DFT results

Q: What does r²SCAN+rVV10 give for RbIBrF [R3m]?
A: The cell volume per atom is 35.9 Å³ per atom.

Q: What does r²SCAN shifted to the HSE06 gap give for CeYO2S [P3m1]?
A: The calculated onset–gap separation (E_onset − E_gap) is 0.03 eV, the direct-transition absorption onset at α = 10 × 10⁴ cm⁻¹ is 2.78 eV, the absorption coefficient at 589 nm from direct transitions is 0.00 per μm and the maximum theoretical PV efficiency for a 0.5-micrometer-thick absorber (direct absorption only) is 8.4 %.

Q: What does r²SCAN give for Ag3PdSr4 [Pmm2, No. 25]?
A: The DOS(E_F) is 0.51 per eV per atom.

Task: estimate the r²SCAN result for Ni6ScSi6 [P6/mmm, No. 191].
Answer: 450 nm reflectance 44 %, 550 nm reflectance 48 %, 633 nm reflectance 52 % and 650 nm reflectance 51 %